DFT results

## RhIn2, slab model of the (10-10) surface, ~13 Å thick, outermost In replaced by Ga
v2-sregTM results
calculated band gap: 0.00 eV

## NiCo2Ge2 (P-6m2)
r2SCAN+rVV10 results
remark: not the ground state
volume: 12.7 Å³ per atom

## V2TaNbO8 (Immm)
PBEsol results
longitudinal speed of sound in a polycrystal: 7.438 km/s
transverse speed of sound in a polycrystal: 3.891 km/s
elastic Debye temperature: 586.1 K

## Ti13Ni2 (P-1)
EAM (force field) results
shear modulus (Hill average): 30.76 GPa
Young's modulus (Hill average): 84.58 GPa
Poisson's ratio (Hill average): 0.375
longitudinal speed of sound in a polycrystal: 5.626 km/s
transverse speed of sound in a polycrystal: 2.518 km/s
elastic Debye temperature: 329.7 K